When a neutral tellurium vacancy defect (site 3 of 3) in Pb5CdSe3Te3 in Pmm2, No. 25 (24-atom simulation cell, with respect to the elemental phases) is calculated with r2SCAN+rVV10, the defect formation enthalpy ΔHf is 2.4 eV.
When a neutral tungsten vacancy defect in WPt6Ag in P4/mmm, No. 123 (32-atom simulation cell, with respect to the elemental phases) is calculated with WC (remark: doubtful: it includes the strain energy of another functional's geometry), the defect formation enthalpy ΔHf is 2.4 eV.
We ran N12 on a neutral interstitial argon atom in Cs3K2AuAs2 in R-3m, No. 166 (32-atom simulation cell, with respect to the elemental phases) and found that its defect formation enthalpy ΔHf is 1.6 eV.
When a neutral copper-on-zinc antisite in NiCuZnAl in P4mm, No. 99 (32-atom simulation cell, with respect to the elemental phases) is calculated with DFT-PBEsol, the defect formation enthalpy ΔHf is 0.3 eV.
We ran DFT-PBEsol on a neutral O vacancy (5-fold site) in Ba2CuTeO6 in I4/mmm (30-atom cell, from the pure elements) and found that its defect formation enthalpy ΔHf is 1.9 eV.
We ran DFT-HSE06 on a neutral silicon vacancy defect (site 4 of 8) in GeSi4C2 in Cm, No. 8 (42-atom simulation cell, with respect to the elemental phases) (remark: doubtful: it includes the strain energy of another functional's geometry) and found that its defect formation enthalpy ΔHf is -0.1 eV.
We ran DFT-PBEsol on a neutral zinc vacancy defect in zinc diarsenide in I4122, No. 98 (supercell of 24 atoms, under arsenic-rich conditions) and found that its defect formation enthalpy ΔHf is 1.7 eV.
When a neutral interstitial hydrogen atom in RhAsP in P1, No. 1 (36-atom simulation cell, with respect to the elemental phases) is calculated with DFT-HSE06 (remark: doubtful: it includes the strain energy of another functional's geometry), the defect formation enthalpy ΔHf is 1.2 eV.